First-principles data

sulvanite-type TaCu3Se4, neutral selenium monovacancy, 32-atom cell, from the pure elements by r2SCAN -> E_form 4.05 eV
titanium tantalum silicide (TiTaSi4) in F222, (110) face, 8.3 Å film by PBE -> workfunction 4.21 eV
strontium calcium titanium oxide (SrCaTi2O6) in I-42m, lead on the strontium site, 1 in 4 by r2SCAN -> substitution energy E_sub 4.72 eV
hafnium tin oxide (HfSnO4) in P21/m by PBEsol -> lattice parameter a 5.440 angstrom, unit-cell edge length b 3.454 angstrom, c-axis lattice parameter 7.529 angstrom, mass density 8.637 g/cm^3, average nearest-neighbor distance ⟨d_NN⟩ 2.040 angstrom, β (conventional cell) 101.0 degrees